First-principles data

We ran r2SCAN+SOC on tetragonal In3BN2P2 (P-4m2) (-0.75% isotropic strain within the (001) plane) and found that its DOS near EF (about ±0.2 eV) is 0.103 states/eV per atom, its E_strained − E_unstrained is 0.973 meV/atom and its mean in-plane stress (negative in compression) is -1.227 GPa.
When tetragonal HfZrAg (I4mm) is calculated with HSE, the DOS near EF (about ±0.2 eV) is 0.344 states/eV per atom and the average electron speed at the Fermi level is 5.268 10⁵ m/s.
When hexagonal HfAgNiAl (P6_3mc) (lattice parameters set to HfPdNiAl values) is calculated with r²SCAN, the DOS near EF (about ±0.2 eV) is 0.560 states/eV per atom.
We ran DFT-LDA on orthorhombic Cu2SnTe3 (Imm2) (+3% biaxial (010) strain at constant perpendicular cell length) and found that its DOS near EF (about ±0.2 eV) is 0.186 states/eV per atom, its E_strained − E_unstrained is 19.53 meV/atom and its mean in-plane stress (negative in compression) is 3.453 GPa.
When orthorhombic AuCuGaAl (Cmme) (lattice parameters set to IrCuGaAl values) is calculated with r2SCAN+SOC, the DOS near EF (about ±0.2 eV) is 0.350 states/eV per atom.
We ran r²SCAN on monoclinic Cu2MnSnOSe3 (Cm) and found that its DOS near EF (about ±0.2 eV) is 0.087 states/eV per atom, its spin polarization around the Fermi energy is 70.44 % and its highest spin magnetic moment among all atomic sites is 4.072 Bohr magnetons.
When rhombohedral MnCo2Sn4 (R-3m) is calculated with DFT-LDA, the DOS near EF (about ±0.2 eV) is 0.424 states/eV per atom.
We ran BEEF-vdW on Y4AsP2Se (P2/m) (-0.75% biaxial strain in the (001) plane) and found that its DOS near EF (about ±0.2 eV) is 0.225 states/eV per atom, its E_strained − E_unstrained is 1.305 meV/atom and its mean in-plane stress (negative in compression) is -1.161 GPa.